DFT results

HfTi2N2 in Immm, (103) surface, ending in Ti over HfN2 / r2SCAN meta-GGA / surface energy σ: 1.82 J/m2
(2 1 1) body-centered cubic rubidium surface, terminated by Rb over Rb / r2SCAN meta-GGA / surface energy σ: 0.11 J/m2
(1 1 0) BaMn3(PO4)3 surface in Imma, terminated by half a plane of Mn over O / r2SCAN meta-GGA / surface energy σ: 0.65 J/m2
Y2Ru4IrB4 in Fmmm, (010) surface, ending in half a plane of Y2Ir over 2 B / r2SCAN meta-GGA / surface energy σ: 1.99 J/m2